Calculated properties

1. gaseous Si(NH2)3(cyclo[C(CH3)CHCHCHCH]): ωB97X-D3(BJ) dipole moment 1.09 D
2. a-InGaZnO4 obtained at a quenching rate of 270 K ps⁻¹, O atom (bonded to 2 In and 2 Zn; 3.83 Å from the defect) at an O vacancy holding one H (charge +1; as H on metal; the missing O was bonded to 1 In, 1 Ga and 2 Zn; nearest metals Zn at 1.6 Å, In at 2.2 Å, Zn at 2.6 Å, Ga at 3.1 Å and In at 3.4 Å): DFT (r2SCAN) (remark: such values missed their lab check; a learned potential made the glass; includes a lasting rearrangement of the glass; the sign means little, as η is near 1) quadrupole coupling C_Q of ¹⁷O -2.89 MHz, field-gradient asymmetry η 0.92
3. H/4H-SiC(0001) at a coverage of one H on every surface Si site, etch step (*C)3SiH + CH3(g) → (*C)3Si• + CH4(g) (CH3• taking H), 0.98 nm² surface cell: r2SCAN+rVV10 (remark: on the hexagonally stacked one of this polytype's two terraces) highest occupied level of the slab (after the step, with any gaseous product gone, relative to vacuum) -5.37 eV, lowest unoccupied level of the slab (after the step, with any gaseous product gone, relative to vacuum) -3.63 eV, change in the cell's outward dipole (after the step, with any gaseous product gone, from the surface before the step) 0.00 e Å
4. zinc-blende BN, Cu_i, [defect] = 1×10²⁰ cm⁻³, q = +1, ignoring scattering from mobile carriers: r2SCAN + T-matrix and Boltzmann transport (remark: this method missed its lab check on dopants that give free carriers; the defect's scattering is probably a little low; may not be converged in the phonon mesh) lattice thermal conductivity at 300 K (with only the defect's force-constant change, as if it had no mass) 248 W/(m K)
5. amorphous InGaZnO_x (In/Ga/Zn molar ratio 3/1/1), O atom (bonded to 3 In; 3.40 Å from the defect) at interstitial H (charge -1; as H on metal; nearest metals In at 1.8 Å, Ga at 1.8 Å, In at 3.1 Å, Ga at 3.1 Å and In at 3.4 Å): DFT (r2SCAN) (remark: not checked against measurements; a learned potential made the glass; usually not the lowest form at this charge; without the cell's charged background, about 0.2 eV higher per unit of positive charge; with the core hole its sign may differ) initial-state O 1s binding-energy shift (relative to its element's mean in the defect-free film) -0.31 eV, initial-state O 1s binding-energy shift (relative to the same atom without the defect) -0.03 eV
6. TS2 (Si(NH2)3-N(CH3)SiH3 + H3PO4, Si–N cleavage, SiCN cluster model, aq.), 3 further explicit waters, etchant at 1 mol/L, associative path; at this point: 2 H transfers: ωB97M-V/SMD//B3LYP-D4 Si-N Wiberg bond order (bond to the leaving group) 0.61, intrinsic atomic orbital charge on the central Si 1.72 e, intrinsic atomic orbital charge on the leaving N -0.93 e
7. electron-impact ion-pair formation from gas-phase WO2(OH) giving WO(OH)⁺ and O⁻: r2SCAN-D4//ωB97X-D3(BJ) (remark: not checked against measurements) thermochemical threshold energy at 0 K 13.95 eV
8. alpha-Al2O3, N_O-H_i, charge +1, C1 symmetry, local vibrational mode: the highest of 2, mainly a stretch of N-H: DFT (r2SCAN) harmonic wavenumber 3301 cm-1, harmonic wavenumber (D in place of the defect's H) 2404 cm-1, harmonic wavenumber (¹⁵N in place of ¹⁴N at the defect's N) 3294 cm-1
9. isolated neutral Si–Lu diatomic system, lowest-energy electronic solution found, vs. two non-interacting atoms: scalar-relativistic r2SCAN (remark: not checked against measurements) interaction energy (0.25 Å apart) 9384.5 eV, interaction energy (0.3 Å apart) 5938.8 eV, interaction energy (0.35 Å apart) 3951.4 eV, interaction energy (0.4 Å apart) 2742.0 eV, interaction energy (0.45 Å apart) 1956.5 eV, interaction energy (0.5 Å apart) 1416.3 eV
10. ferroelectric orthorhombic ZrO2, Ge_Zr: DFT (r2SCAN) unpaired electrons (charge +2) 0.0, unpaired electrons (charge +1) 1, unpaired electrons (charge 0) 0.0, unpaired electrons (charge -2) 0.0
11. •Si≡(Ge,O,Si) dangling bond near the interface of the HfO2/SiO2/Si0.75Ge0.25(001) stack with the Si0.75Ge0.25 strained to Si, 0.6 Å into the Si0.75Ge0.25 from interface 1, the upper (001) face of Si0.75Ge0.25 against SiO2, total charge -1, reaction: Si-H → H in one of that atom's back bonds: HSE06 + transition-state theory with a kT/h prefactor (remark: one path at one site in one model; a carrier stays in the bands, so the reacting atoms have another charge; this method missed its lab check) log10 of the zero-point-corrected forward rate per second (at 125 °C) -14.6, log10 of the zero-point-corrected forward rate per second (at 400 °C) -3.2
12. [MoO3(OH)]⁻ + C2H4O2 = [MoO3(C2H3O2)]⁻ + H2O (aqueous), ligand, in any protonation state: acetate: ωB97M-V/C-PCM//B3LYP-D4 with no outer waters (remark: not checked against measurements, and ωB97M-V/SMD's mean absolute error on binding constants is 8.1 log units) log10 of the equilibrium constant at 25 °C -1.2
13. amorphous SiO2 with 4.1 OH per nm², reaction O-H* + Hf(NO3)4 → O-Hf(NO3)3* + HNO3 at a full inhibitor layer of (dimethylamino)trimethylsilane (bound by SiMe3(NMe2) + H* → SiC3H9* + C2H7N; 2.8 per nm²), 1.45 nm² cell: ωB97M-V//r2SCAN+rVV10 (remark: not checked against measurements; one patch of a glass that a learned potential made; the slab has a lower form) transition-state energy (relative to the separated reactants) 1.32 eV, activation barrier (from the adsorbed state) 2.11 eV, shift of the transition-state energy by the inhibitor (inhibited less uninhibited surface, each at its best site) 1.87 eV, reaction energy (from the separated reactants to the adsorbed products) 1.04 eV, reaction energy (from the separated reactants to the separated products) 1.22 eV
14. Ga–O bond rupture by aqueous HCl attack on gallium silicate modeled as the [Ga(OH)3–OSi(OH)3]⁻ cluster, 3 extra explicit H2O, [preassociated etchant] = 1 M, via initial coordination of the entering group to the metal: r2SCAN-D4/SMD//B3LYP-D4 (remark: this method missed its lab check; the change with temperature is unreliable; the metal has fewer neighbors than in many solids, so may react far more easily than its film; the metal may hold too few waters; ωB97M-V's barriers on metals are below measured ones; forms with a further bridge, which can be much lower, were left out) log10 of the Eyring rate per bond in s⁻¹ (80 °C, 1 mol/L of preassociated etchant) 7.7
15. the gas-phase dissociative electron attachment e⁻ + CH2ClCH2Cl → CH2ClCHCl⁻ (as loosely held pieces) + H, parent molecule: 1,2-dichloroethane: r2SCAN-D4//ωB97X-D3(BJ) (remark: not checked against measurements) thermochemical threshold energy at 0 K 0.98 eV
16. thermal ALD of Ru on Ru(0001) from Ru(C6H6)(tmm), then O2, then H2, doses: 10 Pa for 2 s then 100 Pa for 10 s then 100 Pa for 10 s, with 5 s purges, tmm: trimethylenemethane: a mean-field microkinetic model on r2SCAN+rVV10//rev-vdW-DF2 (worse than guessing on published processes) (remark: this model missed its lab check; the model has no sink for the precursor's carbon, so any that stays limits growth) lowest temperature of the ALD window (scanned from 50 to 400 °C) 200 °C
17. C adatom on Mo(321): rev-vdW-DF2 net Bader charge on the adsorbate -1.18 e, work function change on adsorption (one adsorbate per 1.11 nm²) 0.06 eV, highest harmonic wavenumber of the adsorbate 482 cm-1
18. fifth transition state in the aqueous cleavage of the Si-N bond of Si(NH2)F2-NH2 (a cluster model of silicon nitride) by water (helped by H3PO4), 3 further explicit waters, etchant at 1 mol/L, associative path; at this point: Si-O breaks: ωB97M-V/SMD//B3LYP-D4 Si-N Wiberg bond order (bond to the leaving group) 0.51, intrinsic atomic orbital charge on the central Si 1.94 e, intrinsic atomic orbital charge on the leaving N -0.77 e
19. gas-phase reaction [Sn(OEt)2]2 → 2 Sn(OEt)2: CCSD(T)//PBE0-D3(BJ) (remark: not checked against measurements) dissociation enthalpy at 298 K 174.3 kJ/mol
20. amorphous HfO2 surface with an OH density of 6.7 nm⁻², tetrakis(dimethylamido)hafnium adsorbed on a full inhibitor layer of methoxytrimethylsilane (bound by SiMe3(OMe) + H* → SiC3H9* + CH4O; 2.5 per nm²), 1.19 nm² supercell: transition-state theory on rev-vdW-DF2//r2SCAN+rVV10 (remark: not checked against measurements; one patch of a glass that a learned potential made; with estimated vibrations) log10 of the rate constant of molecular desorption in s⁻¹ (150 °C) 12.1
21. inward diffusion of H at the Al-terminated γ-TiAl(110) surface, indices of the four-atom cell, 1.5 H atoms/nm², from its most stable site up to 2.15 Å deep to that 2.15 to 4.3 Å deep: r2SCAN+rVV10 on rescaled rev-vdW-DF2 geometries (remark: not checked against measurements; the slab may have a lower magnetic state) overall barrier (without zero-point energy) 0.50 eV
22. wurtzite Al0.67Sc0.33N with B on 8.33% of the cation sites, (0001) film at 0% biaxial strain, one quasi-random Al28Sc16B4N48 cell, lowest unconstrained path found for polarization reversal in 48 formula units: HSE06 on r2SCAN+rVV10 geometries theoretical band gap (at the transition state) 3.70 eV
23. reaction Ta(N(CH3)2)(NH2)* → Ta(HN(CH3)2)(NH)* on N-terminated ε-TaN(10-11): RPBE//rev-vdW-DF2 activation barrier from the adsorbed reactant 1.49 eV
24. gaseous Ga(acnac), acnac: 4-methylamino-3-penten-2-onato: PBE0-D3(BJ) dipole moment 3.74 D, HOMO energy -5.93 eV, theoretical HOMO-LUMO gap 4.85 eV, zero-point energy 401.5 kJ/mol, standard entropy at 298 K 424 J/(mol K), harmonic wavenumber of the strongest infrared band 1582 cm-1